Computed values

r2SCAN+rVV10 predicts that SrLa₄Te₅ (I4/mmm, #139) has a shear modulus G of 25 GPa and an elastic modulus of 65 GPa.

r²SCAN predicts that CoNi (R3̄m, #166) has a shear modulus G of 99 GPa and an elastic modulus of 260 GPa. As measured, CoNi (fcc, Fm-3m) has a shear modulus of 69.6 GPa and a Young's modulus of 183.4 GPa (tensile test).

r²SCAN predicts that LiCa₃Zr₃TaO₁₂ (P2₁, #4) has a shear modulus G of 86 GPa and an elastic modulus of 218 GPa.

r2SCAN+U predicts that NaMnAsO₄ (Pnma, #62) has a shear modulus G of 39 GPa and an elastic modulus of 101 GPa.

r2SCAN+rVV10 predicts that ZrCu₈In₃ (R3m, #160) has a shear modulus G of 56 GPa and an elastic modulus of 149 GPa.

r²SCAN gives CaSiO₃ (calcium metasilicate) (Pbca, #61) a shear modulus G of 51 GPa and an elastic modulus of 128 GPa.

r2SCAN+rVV10 gives Y₄AuTe₃ (R3̄m, #166) a shear modulus G of 32 GPa and an elastic modulus of 82 GPa.

r²SCAN gives NaPdF₃ (Pnma, #62) a shear modulus G of 21 GPa and an elastic modulus of 58 GPa.

r2SCAN+U gives Li₂MnV(PO₄)₂F₂ (P1̄, #2) a shear modulus G of 54 GPa and an elastic modulus of 134 GPa.

r²SCAN gives HfNiAu (Pnma, #62) a shear modulus G of 53 GPa and an elastic modulus of 145 GPa.

r²SCAN gives Li3CaGa2 (C2/m) a shear modulus G of 21 GPa and an elastic modulus of 53 GPa.

r2SCAN+rVV10 gives ScGaO₃ (P6₃cm, #185) a shear modulus G of 93 GPa and an elastic modulus of 241 GPa.

r2SCAN+rVV10 gives CsSbS2 (P21/c) a shear modulus G of 10 GPa and an elastic modulus of 25 GPa.

r²SCAN gives pyrite-type MgSe₂ (Pa3̄, #205) a shear modulus G of 34 GPa and an elastic modulus of 84 GPa.

r2SCAN+U gives Li₅Cr₂V₃O₁₀ (P1̄, #2) a shear modulus G of 94 GPa and an elastic modulus of 230 GPa.

r2SCAN+rVV10 predicts that TaSb₃O₇ (P1̄, #2) has a shear modulus G of 35 GPa and an elastic modulus of 89 GPa.